First-principles data

Within DFT (r2SCAN), PtRh (space group R-3m) is found to have a density of states within about 0.2 eV of the Fermi level of 1.624 states/eV per atom, a mean Fermi velocity of 4.367 10⁵ m/s, a Drude plasma energy (mean over directions) of 8.775 eV, a Drude plasma energy (in the basal plane) of 8.568 eV, a Drude plasma energy (along c) of 9.174 eV and a resistivity times mean free path, ρλ (mean over directions) of 3.584 10⁻¹⁶ Ω m². Mo$_{2}$Nb$_{3}$Ru$_{2}$ (space group R-3m) was studied in DFT (PBEsol), where its density of states within about 0.2 eV of the Fermi level equals 0.949 states/eV per atom, its shear modulus (Hill average) equals 99.01 GPa, its Young's modulus (Hill average) equals 262.1 GPa, its elastic constant C11 equals 381.0 GPa, its elastic constant C12 equals 187.6 GPa and its elastic constant C13 equals 181.4 GPa. Within DFT (r2SCAN), Al$_{3}$Pt$_{4}$Ti (space group I4/mmm) (constrained to the TiRu$_{4}$Al$_{3}$ lattice) is found to have a density of states within about 0.2 eV of the Fermi level of 0.396 states/eV per atom. AsGe$_{5}$Ti$_{3}$ (space group C2) was studied in DFT (PBEsol), where its density of states within about 0.2 eV of the Fermi level equals 0.361 states/eV per atom, its shear modulus (Hill average) equals 100.8 GPa, its Young's modulus (Hill average) equals 239.6 GPa, its Poisson's ratio (Hill average) equals 0.188, its longitudinal speed of sound in a polycrystal equals 6.145 km/s and its transverse speed of sound in a polycrystal equals 3.808 km/s. CHf$_{3}$N$_{3}$Ti (space group Pmm2) (constrained to the Hf$_{3}$ZrCN$_{3}$ lattice) was studied in hybrid DFT (HSE06) (remark: doubtful: the k-mesh, or the interpolation on it, may be too coarse), where its density of states within about 0.2 eV of the Fermi level equals 0.277 states/eV per atom. Within HISS, WMoSi2 (space group Imm2) is found to have a density of states within about 0.2 eV of the Fermi level of 0.279 states/eV per atom and a mean Fermi velocity of 5.198 10⁵ m/s. Within r²SCAN+SOC, GaMg (space group Pm-3m) is found to have a density of states within about 0.2 eV of the Fermi level of 0.317 states/eV per atom, a mean Fermi velocity of 14.95 10⁵ m/s, a Drude plasma energy (mean over directions) of 10.42 eV and a resistivity times mean free path, ρλ (mean over directions) of 7.203 10⁻¹⁶ Ω m². MgRuZn (space group Imma) was studied in DFT (PBEsol), where its density of states within about 0.2 eV of the Fermi level equals 0.489 states/eV per atom, its shear modulus (Hill average) equals 59.13 GPa, its Young's modulus (Hill average) equals 154.1 GPa, its Drude plasma energy (mean over directions) equals 5.183 eV, its resistivity times mean free path, ρλ (mean over directions) equals 11.10 10⁻¹⁶ Ω m² and its Poisson's ratio (Hill average) equals 0.303. Within DFT (LDA), D019 Co$_{3}$W (uniaxial strain ∥ [0001]: -3%) is found to have a density of states within about 0.2 eV of the Fermi level of 1.002 states/eV per atom and a largest spin moment on one atom of 0.000 μB. Al$_{2}$RhTi (space group I4/mmm) (at 4.5 GPa) was studied in TPSS, where its density of states within about 0.2 eV of the Fermi level equals 0.793 states/eV per atom, its mean Fermi velocity equals 2.323 10⁵ m/s, its spin polarisation near the Fermi level equals 77.51 % and its largest spin moment on one atom equals 0.922 μB. CaCo2Si2 (space group I4/mmm) was studied in PBEsol+SOC, where its density of states within about 0.2 eV of the Fermi level equals 0.437 states/eV per atom. Within hybrid DFT (HSE06), Co$_{2}$In$_{3}$Ni (space group C2/m) is found to have a density of states within about 0.2 eV of the Fermi level of 0.302 states/eV per atom. Within OFR2, Mo$_{2}$Nb$_{2}$Ti (space group I4/mmm) is found to have a density of states within about 0.2 eV of the Fermi level of 1.261 states/eV per atom. Within WC, AgHf (space group Pmma) is found to have a density of states within about 0.2 eV of the Fermi level of 0.965 states/eV per atom and a mean Fermi velocity of 3.488 10⁵ m/s. Within hybrid DFT (HSE06), Nb$_{2}$Ru$_{3}$Sc (space group P4/mmm) (remark: doubtful) is found to have a density of states within about 0.2 eV of the Fermi level of 0.355 states/eV per atom. CHfSiSn (space group P3m1) was studied in HISS, where its density of states within about 0.2 eV of the Fermi level equals 0.446 states/eV per atom and its mean Fermi velocity equals 3.571 10⁵ m/s. CoRuTa$_{4}$ (space group I422) was studied in DFT (r2SCAN), where its density of states within about 0.2 eV of the Fermi level equals 0.869 states/eV per atom, its shear modulus (Hill average) equals 65.84 GPa, its Young's modulus (Hill average) equals 180.6 GPa, its elastic constant C11 equals 338.7 GPa, its elastic constant C12 equals 213.2 GPa and its elastic constant C13 equals 157.7 GPa. Sn3Ge4C (space group P3m1) (-1% uniaxial strain along [0001]) was studied in PBEsol+D3(BJ), where its density of states within about 0.2 eV of the Fermi level equals 0.112 states/eV per atom. HfNV$_{2}$ (space group P4/nmm) was studied in WC, where its density of states within about 0.2 eV of the Fermi level equals 0.870 states/eV per atom. Sn3SSe2Te3 (space group P3m1) was studied in hybrid DFT (HSE06), where its density of states within about 0.2 eV of the Fermi level equals 0.336 states/eV per atom. WTa2Mo3 (space group Cmm2) was studied in WC, where its density of states within about 0.2 eV of the Fermi level equals 0.553 states/eV per atom. Within DFT (PBEsol), ScZn2Ge (space group P4/mmm) is found to have a density of states within about 0.2 eV of the Fermi level of 0.276 states/eV per atom, a mean Fermi velocity of 8.562 10⁵ m/s, a shear modulus (Hill average) of 61.02 GPa, a Young's modulus (Hill average) of 150.0 GPa, an elastic constant C11 of 174.3 GPa and an elastic constant C12 of 69.43 GPa. NbSbTi$_{2}$ (space group Ama2) was studied in LAK, where its density of states within about 0.2 eV of the Fermi level equals 1.255 states/eV per atom. Within SCAN, HfPS (space group P4/nmm) is found to have a density of states within about 0.2 eV of the Fermi level of 0.260 states/eV per atom. Within HSE12s+SOC, HfN$_{2}$Sc (space group P4/mmm) is found to have a density of states within about 0.2 eV of the Fermi level of 0.174 states/eV per atom and a mean Fermi velocity of 10.93 10⁵ m/s. Au$_{2}$HfMg (space group Fm-3m) (constrained to the MgHfPd$_{2}$ lattice) was studied in SCAN+rVV10, where its density of states within about 0.2 eV of the Fermi level equals 0.424 states/eV per atom and its mean Fermi velocity equals 7.489 10⁵ m/s. Ir$_{2}$LaZr$_{2}$ (space group I4/mmm) was studied in MS2, where its density of states within about 0.2 eV of the Fermi level equals 0.733 states/eV per atom. Within DFT (PBEsol), CSi$_{3}$Sn$_{4}$ (space group P3m1) (+2.25% (0001) biaxial strain, out-of-plane dimension fixed) is found to have a density of states within about 0.2 eV of the Fermi level of 0.145 states/eV per atom, an energy relative to the unstrained cell of 11.76 meV/atom and a mean in-plane stress, positive in tension of 3.306 GPa. PtSSnTe$_{3}$ (space group P3m1) (uniaxial strain ∥ [11-20]: +1%) was studied in SCAN+rVV10, where its density of states within about 0.2 eV of the Fermi level equals 0.426 states/eV per atom, its energy relative to the unstrained cell equals 0.466 meV/atom and its uniaxial stress, positive in tension equals 0.602 GPa. Co$_{5}$W (space group P-62m) was studied in DFT (PBEsol), where its density of states within about 0.2 eV of the Fermi level equals 1.019 states/eV per atom, its spin polarisation near the Fermi level equals -20.01 % and its largest spin moment on one atom equals 0.869 μB. Fe$_{5}$Ni (space group P4/mmm) (uniaxial strain ∥ [001]: -1.5%) was studied in SCAN+rVV10 (remark: not the ground state), where its density of states within about 0.2 eV of the Fermi level equals 0.725 states/eV per atom, its spin polarisation near the Fermi level equals -62.66 % and its largest spin moment on one atom equals 2.808 μB. Rh (space group P63/mmc) (-2% biaxial strain in the (0001) plane) was studied in r²SCAN+SOC, where its density of states within about 0.2 eV of the Fermi level equals 1.359 states/eV per atom, its energy relative to the unstrained cell equals 21.08 meV/atom and its mean in-plane stress, positive in tension equals -13.07 GPa.